DFT results

With LDA, we obtain for heazlewoodite-type nickel subselenide(10-10) (8.6 Å film) (remark: doubtful: it includes the strain energy of another functional's geometry) a γ_surf of 1.2 J m⁻².

Calculations on the (10-11) surface of Ti6Co7 (R-3m) (8.1 Å film) with MEAM (force field) yield a γ_surf of 2.7 J m⁻².

With PBEsol, we obtain for VCoSi(11-20) (R-3m) (5.6 Å film) a γ_surf of 2.3 J m⁻².

Calculations on Au4Ag5(100) (I4/mmm) (8.6 Å film) with MACE-MPA-0 (machine-learned potential) yield a γ_surf of 0.9 J m⁻².

Calculations on Ag2CdSiS2Se2(110) (Fmm2) (11.3 Å film) with r²SCAN yield a γ_surf of 0.6 J m⁻².

Calculations on SrMgHfPt2(100) (I-4m2) (6.5 Å film) with TM (remark: doubtful: it includes the strain energy of another functional's geometry) yield a γ_surf of 1.3 J m⁻².

With PBEsol, we obtain for Y2Ni2Sn(010) (Immm) (8.3 Å film) a γ_surf of 1.4 J m⁻².

With r2SCAN+SOC, we obtain for Ta2VMo3(101) (P4/mmm) (6.0 Å film) (remark: doubtful: it includes the strain energy of another functional's geometry) a γ_surf of 3.3 J m⁻².